Calculated properties

vdW-DF-cx run on tetragonal Sr2NiWO6, [001] axis strained uniaxially by +2% (remark: doubtful) finished: electron effective mass = 0.83 electron masses
DFT-r2SCAN run on orthorhombic Ag2CaGeS2Se2 in Fmm2 finished: electron effective mass = 0.21 electron masses